crystal & symmetry & system & method & substitutional energy [eV] \\
\hline
rhombohedral silver indium ditelluride & No. 160 & copper incorporated on the silver sublattice (Cu$_\text{Ag}$), substitution level 1/7 & PBE & 0.0 \\